Simulation summary

- interstitial C at the asymmetric 64° grain boundary (8 -9 1 12)/(3 2 -5 -18) in hcp Ru, site ranked 21 of 106 from the most stable by a learned potential, 0.8 solute atoms per nm²: PBEsol + Landauer transport (remark: the same calculation in r2SCAN missed its lab check on pure metals' clean boundaries) increase in resistance-area product over the clean boundary -0.001 fΩ m², Sharvin-corrected specific resistance 0.690 fΩ m², R̄ (incident from (8 9̄ 1 12) grain) 53.3 %, R̄ (incident from (3 2 5̄ 1̄8) grain) 55.2 %, ballistic Landauer conductance per unit area 0.7858 ×10¹⁵ S/m²
- Sn substituting for Al at the Σ3 (112)[1-10] symmetric tilt grain boundary in CsCl-type NiAl, 4.98 solute atoms per nm²: r²SCAN + Landauer transport (remark: this method missed its lab check on pure metals' clean boundaries; may not be converged) increase in resistance-area product over the clean boundary 0.047 fΩ m², Sharvin-corrected specific resistance 0.337 fΩ m², R̄ 26.1 %, ballistic Landauer conductance per unit area 0.7737 ×10¹⁵ S/m²
- P at the Σ13 (431)[-111] symmetric tilt grain boundary in bcc Mo, substituting for Mo, 0.99 solute atoms per nm²: PBEsol + Landauer transport (remark: the same calculation in r2SCAN missed its lab check on pure metals' clean boundaries; may not be converged) increase in resistance-area product over the clean boundary 0.080 fΩ m², Sharvin-corrected specific resistance 0.850 fΩ m², R̄ 51.1 %, ballistic Landauer conductance per unit area 0.6008 ×10¹⁵ S/m²
- Cl-doped Σ3 (112)[11̄0] symmetric tilt grain boundary of fcc Cu, substitutional at Cu site, 6.39 solute atoms/nm²: PBEsol + Landauer transport (remark: the same calculation in r2SCAN missed its lab check on pure metals' clean boundaries; the solute changed the boundary's structure; may not be converged) increase in resistance-area product over the clean boundary 0.801 fΩ m², Sharvin-corrected specific resistance 0.905 fΩ m², R̄ 50.5 %, ballistic Landauer conductance per unit area 0.5587 ×10¹⁵ S/m²
- C-decorated 52.2° Σ75 (3 4̄ 0)/(2 1̄1 10) asymmetric GB of CsCl-structured RuAl, energetically lowest configuration sampled, 4.5 solute atoms per square nanometre: r²SCAN + Landauer transport (remark: this method missed its lab check on pure metals' clean boundaries; the solute changed the boundary's structure; a lower structure may exist) increase in resistance-area product over the clean boundary 0.58 fΩ m², Sharvin-corrected specific resistance 1.92 fΩ m², R̄ (incident from (3 4̄ 0) grain) 72.3 %, R̄ (incident from (2 1̄1 10) grain) 72.4 %, ballistic Landauer conductance per unit area 0.3763 ×10¹⁵ S/m²
- fcc Ir Σ3(111)[11̄0] symmetric tilt GB (coherent twin) with Al solute, substitutional at Ir site, 1.3 solute atoms/nm²: PBEsol + Landauer transport (remark: the same calculation in r2SCAN missed its lab check on pure metals' clean boundaries; may not be converged) increase in resistance-area product over the clean boundary 0.107 fΩ m², Sharvin-corrected specific resistance 0.203 fΩ m², R̄ 28.0 %, ballistic Landauer conductance per unit area 1.379 ×10¹⁵ S/m²